Computed values

1. post-abstraction complex for CoCl2 + SiCl3 → CoCl + SiCl4 (gas phase), triplet state: ωB97X-D3(BJ) net spin population on the first reactant fragment 2.03
2. InGaZnO4 (IGZO) in P2/m, Ga-site Rh (Rh_Ga), Ga and Zn ordered in rows, charge 0, spin 1, about Cs symmetry, nucleus: Rh with 5 O at 2.01 to 2.05 Å, part of the defect and with the most spin: DD-PBE0 on HSE06 geometries (remark: transition-metal guests' couplings missed their lab check; the orbital term is left out, and may be large) Fermi contact hyperfine coupling of ¹⁰³Rh 57.3 MHz, anisotropic ¹⁰³Rh hyperfine constant b (A∥ = a + 2b) 24.2 MHz
3. bare tetragonal SrTiO3(001), SrO-ended, after 7.4 O per nm² were each replaced by 2 F, reaction O(surface) + F2(g) → 2 F(surface) + 1/2 O2(g), in-plane supercell area: 1.21 nm2: r²SCAN+rVV10 (remark: not checked against measurements; a rebuilt layer, which a real surface needn't reach) mean reaction energy between zero coverage and this coverage -5.61 eV
4. GaN (gallium nitride), Ge-N pair (Ge_Ga–N_i), charge +1, spin 1/2, about C1 symmetry, nucleus: N with 4 Ga at 1.93 to 1.96 Å, 2.83 Å from the atom with the most spin: r²SCAN on HSE06 geometries (remark: in a test radical the isotropic part was over 25% off the all-electron value) ¹⁴N isotropic hyperfine coupling constant 10.8 MHz, ¹⁴N anisotropic hyperfine constant b (A∥ = a + 2b) 2.33 MHz
5. YAl₃N₄ in Cm, no. 8, substitutional Mn impurity at the Y site, an ordered alloy, in the growth that favours it most, with chemical potentials relative to the elements of -0.43 eV for Mn and -2.89 eV for Y: r²SCAN with HSE06 band edges (remark: the host itself is unstable; the chemical potentials are unsure; not checked against measurements) E_form at the VBM (q = +2) -3.91 eV, E_form at the VBM (q = +1) -2.83 eV, E_form at the VBM (q = 0) -1.06 eV, E_form at the VBM (q = -1) 1.36 eV, E_form at the VBM (q = -2) 5.93 eV, formation energy ΔE_f with the Fermi level at the center of the bandgap -1.06 eV
6. Ge (germanium), Nb at a substitutional site (Nb_Ge), lowest-energy configuration for each charge state: HSE06 relaxation volume of the defect with charge -1, electron chemical potential at the VBM 10.6 Å³, relaxation volume in charge state -1 with the Fermi level at the conduction band minimum 2.5 Å³, rate of change of the formation energy with equibiaxial tensile strain in (001), charge -1, Fermi level at the top of the valence band -62 meV/%, strain sensitivity of the charged-state formation energy at the VBM, q = -1, uniaxial tensile stress along [110], signed per unit tensile strain -30 meV/%
7. iridium(111) carrying a quarter monolayer of oxygen in fcc hollows, (2×2), band of the bend of CH bonded to two C and Pt (mixed with the rock of CH3 bonded to Pt; the 6th highest in wavenumber of 6 such; 3 modes per cell) at the reacting site after the step Pt(MeCp)Me3 → C9H15Pt* + H* (Pt(MeCp)Me3 dissociates at a C-H bond of the ring's methyl), slab model with a cell area of 1.0 nm²: r²SCAN+rVV10 (remark: not checked against measurements; the product may have lower forms) absolute IR intensity A per cell (E-field perpendicular to the surface) 6.9 km/mol
8. anatase TiO2(001) hydroxylated to 4.7 terminal OH groups/nm², O atom (bonded to O and 3 Ti of the surface) of adsorbed atomic O, 0.78 nm⁻² coverage: r²SCAN ΔSCF on r²SCAN+rVV10 geometries (remark: not checked against measurements; the real surface's full reconstruction is left out; a bond of the surface opens) O 1s BE shift, initial-state part (reference: O bonded to 2 H in gas-phase H2O) 2.92 eV
9. indium adatom on rhodium (110): r²SCAN+rVV10 (remark: this method missed its lab check on metal adatoms; the slab's magnetism may be an artefact) adatom adsorption energy E_ads (gas-phase atom as zero, negative if bound) -4.286 eV
10. pristine Pd(111), C atom (in CH3; bonded to 3 H, and to Pd of the surface) of the adsorbed product of the step AlMe3 → AlMe2* + Me*, 0.95 nm⁻² coverage: PBEsol ΔSCF on r²SCAN+rVV10 geometries (remark: its lab check passed, but had no case like this; the product may have lower forms) C 1s core-level binding energy relative to E_F (calibrated against one experimental peak) 283.02 eV
11. Si (silicon) in Fd-3m, interstitial Ga at the full screw dislocation core, Burgers vector 1/2⟨110⟩, line along ⟨110⟩, core structure: glide set, reconstructed with a double period, one defect per 15.4 Å of line: r2SCAN (remark: this method missed its lab check) E_b to the dislocation (E_b > 0 attractive), E_F at midgap, q_core = 0, q_bulk = +1 1.48 eV, E_b to the dislocation (q = +1, E_b > 0 attractive) 1.25 eV
12. Cu in Fm-3m, randomly placed Ga atoms on Cu sites, 2.9 per 100 lattice sites: PBEsol Fermi-level DOS per atom 0.29 states/(eV atom)
13. pristine Ni(111), ordered monolayer of the phosphonic acid C2H7O3P (R-PO(OH)2 → RPO3H* + ½ H2, R = ethyl), 1-molecule cell, 3.85 molecules/nm²: rev-vdW-DF2 (remark: this kind of calculation missed its lab check) z_max(molecules) − z_max(uncoated surface), excluding H atoms 4.9 Å
14. the gas-phase dissociative ionization e⁻ + CrCp(CO)(NO) → CrCp(CO)⁺ + NO + 2 e⁻: ωB97M-V//ωB97X-D3(BJ) (remark: not checked against measurements; spin-contaminated) thermodynamic threshold (T = 0 K) 8.45 eV
15. amorphous SiO2 with a surface OH concentration of 4.1 × 10¹⁴ cm⁻², etch step (*O)2SiF2 + HF(g) + NH3(g) → (*O)SiF3 + *OH + NH3(g) (HF breaking the Si-O back bond, with NH3 as the proton's relay; once the site has reacted with 1 HF), 1.45 nm² cell, Si site starting with 1.57 and 1.57 Å bonds to F and 1.61 and 1.61 Å bonds to O: ωB97M-V//r²SCAN+rVV10 (remark: not checked against measurements; a proton is already shared or passed in the adsorbed state; one patch of a glass that a learned potential made; one site of one small amorphous model; the surface is metastable, as it has a lower form) co-adsorption energy of both molecules before reaction (negative if bound) -1.44 eV
16. amorphous multicomponent oxide with In, Ga and Zn cations in a mole ratio of 5:1:3, hydroxyl's O at interstitial H (charge +1): r²SCAN ΔSCF (remark: a learned potential made the glass; some sites aren't minima in HSE06; some sites include a lasting rearrangement of the glass) O 1s binding energy shift scatter (1σ, 25 sites) 0.37 eV
17. ZrSiO4 (zirconium silicate) in I41/amd, Zr-site Cr (Cr_Zr): r²SCAN with HSE06 band edges (remark: a further charge may be stable; this method missed its lab check) lower end of the stable charge-state range -2 e
18. trigonal yttrium oxyfluoride, Y-site Be (Be_Y): HSE06 (remark: the carriers may be the host's own; a charge may not be stable; not checked against measurements) most positive stable charge state 3 e
19. MFM capacitor at V = 0 (film: Pca21 Hf0.5Zr0.5O2 (111), both electrodes: Ru (0001)), 6 cation planes thick, ordered alloy, hcp Ru strained to fit the film, abrupt single-domain model, polarization counted from cubic fluorite, with Ta in place of the metal of the electrode's first plane at its top interface: RPBE on r²SCAN+rVV10 geometries (remark: not checked against measurements; an electrode reconstructed) interface-averaged electron Schottky barrier in the up-polarized state minus that in the down-polarized state -0.14 eV, energy difference between the two polarisation directions (upward minus downward) 0.29 J m-2
20. single oxygen vacancy near the interface between (100)-oriented orthorhombic HfO2 and the amorphous Al2O3 beneath it, 5.9 Å inside o-HfO2 from interface #1, site with 3 Hf neighbours: HSE06 (remark: one site in one model; this method missed its lab check) defect charge transition energy (0/-2) above the valence band edge of orthorhombic HfO2 5.22 eV, (0/-2) thermodynamic charge transition level referenced to the conduction-band minimum of orthorhombic HfO2, positive downward 0.81 eV, 0/-2 CTL referenced to the VBM of amorphous Al2O3 4.95 eV, E_C − E_t (0/-2, a-Al2O3) 0.49 eV
21. Al0.67Sc0.33N with dual cation substitution by Zn (8.33%) and Hf (8.33%) in the layered-hexagonal (h-BN-type) phase, layers held planar, cell and ions relaxed to zero stress, single Al24Sc16Hf4Zn4N48 SQS cell: r²SCAN+rVV10 Zn effective coordination number 4.5, mean bond length around Zn 2.115 Å, N effective coordination number 4.4, mean bond length around N 2.038 Å
22. VSi2 (vanadium disilicide) in P6222, F interstitial (F_i), in equilibrium with HF and H2 at 1 bar each, compound phases excluded: RPBE on rescaled r²SCAN geometries (remark: not checked against measurements) base-10 logarithm of the solid solubility of fluorine at 100 °C in atoms per matrix atom -64.3, base-10 logarithm of the solid solubility of fluorine at 400 °C in atoms per matrix atom -37.7, base-10 logarithm of the solid solubility of fluorine at 800 °C in atoms per matrix atom -25.4
23. aqueous [Mo(C6H5O7)(H2O)3], octahedral, quartet, ligand bound by 1 alcohol O and 2 carboxyl O, protonated at carboxyl O; ligand, in any protonation state: citrate: ωB97M-V/SMD//B3LYP-D4 with no outer waters net atomic charge of molybdenum from intrinsic atomic orbitals 1.46 e, summed intrinsic-atomic-orbital charge over the citrate ligand -2.00 e, ⟨q_IAO⟩ of the H₂O ligands 0.18 e, charge of the most positive hydrogen atom in the intrinsic atomic orbital basis 0.445 e, Mo spin population 2.83
24. aqueous-phase reaction between H3PO4 and SiH2(OH)(GeH3) forming H2O and P(O)(OH)2(OSiH2GeH3), in pure water, 1 M undissociated molecules, continuum solvation only: DLPNO-CCSD(T)/CBS//B3LYP-D4 plus ωB97M-V/SMD solvation (remark: checked against only a few measurements) Gibbs free energy of reaction at 25 °C 2.2 kJ mol⁻¹
25. bare Al(111), ordered monolayer of the phosphonic acid C6H6F9O3P (R-PO(OH)2 → RPO3H* + ½ H2, R = 1H,1H,2H,2H-perfluorohexyl), 2.42 molecules per nm², 1 per cell: rev-vdW-DF2 (remark: not checked against measurements) work function of the surface without the monolayer 4.24 eV
26. rearranged form of amorphous Al2O3 with F, recoil ejection of AlF from the surface, kick along the outward normal to the group AlF as a whole with ligands that it shared with its neighbours, which has 4 Al-O, 1 Al-F and 1 F-Al bonds to the surface and whose Al lies 2.99 Å below the highest atom, 1.11 nm² cell at 0 K, one trajectory after a recoil of 21.05 eV, the departing fragment being the kicked atoms with any ligands that hung on them, less any that have broken away: r²SCAN molecular dynamics (remark: a learned potential made the glass) rise of the departing fragment at 5.82 fs 0.54 Å, rise of the departing fragment at 12.01 fs 1.07 Å, rise of the departing fragment at 17.57 fs 1.51 Å, rise of the departing fragment at 24.92 fs 2.02 Å, rise of the departing fragment at 33.44 fs 2.53 Å, rise of the departing fragment at 44.22 fs 3.06 Å
27. amorphous In-Ga-Zn oxide (In:Ga:Zn = 2:1:3), O atom (bonded to 2 In and 2 Zn at 1.97 to 2.23 Å), defect-free, quenched sample 6: HSE06 on r²SCAN geometries (remark: such values missed their lab check; a learned potential made the glass) ¹⁷O quadrupolar coupling constant C_Q -1.93 MHz
28. o-hafnium oxide in Pca21, Sr-Ta pair (Sr_Hf–Ta_Hf), charge -2, spin 1/2, about C1 symmetry, nucleus: Hf with 7 O at 2.04 to 2.26 Å, 3.46 Å from the atom with the most spin: HSE06 (remark: the electron may be partly the host's own) spin density integrated over the atom's Voronoi cell 0.005 electrons, integrated d spin density inside the atomic PAW sphere 0.004 electrons
29. AlN (aluminum nitride), Al-site Fe (Fe_Al), charge q = -1, electron spin 2, symmetry ≈ Cs: PBEsol on HSE06 geometries (remark: not a gapped ground state in this method) sum of Al atomic spin populations 0.13 electrons, sum of Fe atomic spin populations 3.38 electrons, sum of N atomic spin populations 0.49 electrons
30. gas-phase dissociative ionization e⁻ + SbCl3(NMe3) → SbCl3 + NMe3⁺ + 2 e⁻: PBE0-D3(BJ)//ωB97X-D3(BJ) (remark: not checked against measurements) thermodynamic threshold (T = 0 K) 8.21 eV
31. gaseous Zr(SiMe3)(OMe)3, name: trimethoxo(trimethylsilyl)zirconium: ωB97M-V//ωB97X-D3(BJ) (remark: not checked against measurements; the ion is at best metastable; a dipole-bound anion wouldn't show in this basis) electron affinity (adiabatic) -0.05 eV
32. GaAs (gallium arsenide), Ga-vacancy pair (Ga_As–v_As), charge +2, spin 1/2, about Cs symmetry, nucleus: Ga with 4 As at 2.45 to 2.47 Å, 6.15 Å from the atom with the most spin, mean of 2 alike: r²SCAN on HSE06 geometries (remark: probably depends on the cell's size; the isotropic part lacks core polarization; in a test radical the isotropic part was over 25% off the all-electron value) gallium-69 contact hyperfine constant 20.4 MHz, Ga-69 dipolar hyperfine constant A_dip (A∥ = A_iso + 2A_dip) 6.58 MHz